First-principles data

At the r²SCAN level, the (100) surface of YCoRuGe2 in I-4m2 (8.1 Å film) shows a density of electronic states g(E) within roughly 0.2 eV on either side of the Fermi level of 0.683 states/eV per atom.

At the Stillinger-Weber (force field) level, CdZn3S2Se2 in Cm shows a lowest zone-centre optic mode frequency (negative when imaginary) of 86.89 1/cm.

At the r²SCAN level, trigonal BaSi2 shows a density of electronic states g(E) within roughly 0.4 eV on either side of the Fermi level of 0.276 states/eV per atom, a VRH shear modulus G of 41.70 GPa, a polycrystalline Young's modulus (Hill) of 99.66 GPa, an elastic stiffness coefficient c11 of 122.4 GPa, an elastic stiffness coefficient c12 of 31.65 GPa and an elastic stiffness coefficient c13 of 26.90 GPa.

At the PET-OMat-S (machine-learned potential) level, neutral C at an interstitial site (C(i)) in tetragonal ScCoNiGe2 in I-4m2 (25-atom simulation cell, with respect to the elemental phases) shows a formation enthalpy of 2.2 eV.

At the r²SCAN level, a (110) film of Ta4WMo (about 9 Å thick) shows a vacuum work function of 4.8 eV.

According to HSE, the (110) half-Heusler MgPdSb surface in F-43m (film 15.5 angstroms in thickness) has a vacuum work function of 4.5 eV.

According to optB88-vdW, P substituting for O (site 3 of 3) in MgY2HfO6 in P21/c (1 in 24) has a total spin moment per cell of 1 μ_B and a highest spin moment of any atom of 0.637 μ_B.

At the GGA-PBEsol level, Mg12Ag2AlGa in Cmmm shows a V/N of 20 A^3/atom.

According to mBEEF, monoclinic La6AuAg in C2/m has a density of electronic states g(E) within roughly 0.4 eV on either side of the Fermi level of 1.219 states/eV per atom.

At the GGA-PBEsol level, the (001) monoclinic PbAl2TiO6 surface in C2/c (film 8.3 angstroms in thickness) shows a surface energy γ of 1.0 J/m2.

According to PBEsol+DMFT, the (100) surface of Ba2Fe2OSe2F2 in I4/mmm (4.1 Å film) has a computed electronic band gap of 1.7 eV.

According to DFT-LDA, the (100) surface of PoGa2Se4 in I4/m (7.5 Å film) has an E_vac − E_CBM of 4.4 eV.

According to r²SCAN, tetragonal K2NaSbO4 in I-4 (remark: doubtful) has a directionally averaged hole effective mass (harmonic mean) of 8.998 m0.

According to r²SCAN, Cu replacing Fe (CuFe) (13-fold site) in tetragonal ordered Fe2CoSn0.5Si0.5 in P-4m2 (site fraction 1/16) has a density of electronic states g(E) within roughly 0.4 eV on either side of the Fermi level of 0.570 states/eV per atom, a spin polarization ratio near the Fermi energy of -33.69 %, a total spin moment per cell of 46.05 μ_B and a highest spin moment of any atom of 2.974 μ_B.

At the GGA-PBEsol level, a film, in (0001) orientation, of Nb4W3 (around 13 Å thick, {111} surface in the parent cubic setting, substitutional Cr on the outermost W sites) shows an average nearest-neighbour interatomic distance of 2.620 Å, a height difference Δz between the highest and lowest atoms of 11.11 Å and a minimum distance d_min from a substitution site to any atom in the rest of the slab of 2.330 Å.

According to r²SCAN, the (001) orthorhombic BaSrGe3 surface in Cmcm (film 6.3 angstroms in thickness) has a surface energy γ of 0.6 J/m2.